| formula | case | functional | remark | result |
|---|---|---|---|---|
| an isolated pair of neutral P and Tc atoms | lowest electronic state found, relative to the separate atoms | scalar-relativistic ωB97M-V | not checked against measurements | potential energy of interaction with the atoms 0.5 Å apart 1203.4 eV; potential energy of interaction with the atoms 0.6 Å apart 689.3 eV; potential energy of interaction with the atoms 0.7 Å apart 421.5 eV; potential energy of interaction with the atoms 0.8 Å apart 265.4 eV; potential energy of interaction with the atoms 0.9 Å apart 166.8 eV; potential energy of interaction with the atoms 1 Å apart 103.0 eV |
| non-crystalline In-Zn oxide of metal composition In:Zn = 1:2 | O atom (bonded to 1 In and 3 Zn; 3.69 Å from the defect) at interstitial H (charge +1; as a hydroxyl; nearest metals Zn at 2.4 Å, Zn at 2.6 Å, Zn at 2.6 Å, Zn at 2.6 Å and Zn at 2.7 Å) | r2SCAN | such values missed their lab check; a learned potential made the glass; the structure isn't a minimum in HSE06 | ¹⁷O C_Q 1.86 MHz; electric field gradient asymmetry parameter 0.72 |